Compound  System  Method  Remark  Result
4H-carborundum  C_Si-F_i pair, at the h site of Si, total magnetic moment 0 μ_B for q = +1 and 1 μ_B for q = 0  DD-r2SCAN + one-dimensional multiphonon theory with HSE06 coupling  one charge is never the lowest (negative U); other routes probably dominate; such values missed their lab check badly, and real capture can be far faster  σ_p (direct multiphonon, 300 K, q = 0) 5.3e-20 cm²
product complex in the Ga(CH3CH)(C2H5)2 + NH3 abstraction channel of the gas-phase Ga(C2H5)3 + NH2 reaction  multiplicity = 2  r2SCAN-D4//ωB97X-D3(BJ)  not checked against measurements  H_rel (298 K, separated reactants as zero) -123.4 kJ/mol